{"compound": "PbRb2Cl6", "space_group": "Fm-3m, #225", "method": "r²SCAN", "a-axis lattice constant [Å]": 10.28, "experiment": "a = 10.22 Å (K2PtCl6 type (J1_1))"}